We ran a mean-field microkinetic model on RPBE//rev-vdW-DF2 (worse than guessing on published processes) on thermal ALD of Mo on Mo(321) from Mo((CH3)3CN)2(N(CH3)2)2, then H2O (doses: 10 Pa for 2 s then 100 Pa for 10 s, with 5 s purges) (remark: this model missed its lab check; every site acts as a step edge in the model; the model has no sink for the precursor's carbon, so any that stays limits growth; saturation is unsure, as dense layers rebuild the surface; no growth of Mo; that may be false, as this functional puts deposition too far uphill) and found that its net number of Mo atoms deposited per unit area per cycle at 300 °C is 0.00 atoms/nm² and its net number of Mo atoms deposited per unit area per cycle at 400 °C is 0.00 atoms/nm².